First-principles data

compound	symmetry	case	method	remark	work function Φ [eV]	experimental value
B6Y(110) surface	Pm-3m	film 5.8 angstroms in thickness	HSE06	-	5.20	B6Y (Pm-3m): work function 2.2 eV
Al2CaPd4Y(11-20) surface	P-6m2	film 10.8 angstroms in thickness	HSE06	-	3.75	-
paolovite (Pd2Sn)	-	(010)-oriented surface, film 8.7 angstroms in thickness	r2SCAN	-	4.66	-
CoRuY2(110) surface	Fm-3m	film 9.4 angstroms in thickness	HSE12s	doubtful	3.23	-
AlCoCu3(110) surface	I4mm	film 3.8 angstroms in thickness	r2SCAN	-	4.56	-
Fe2ScV(110) surface	P4/mmm	film 6.2 angstroms in thickness	WC	doubtful	3.58	-
In2La3Mg3Pd(10-10) surface	P-62m	film 6.6 angstroms in thickness	BEEF-vdW	-	2.96	-
Mg2Ga	P-62m	(10-10) surface, 18.7 Å film	PBEsol+D3(BJ)	-	3.53	-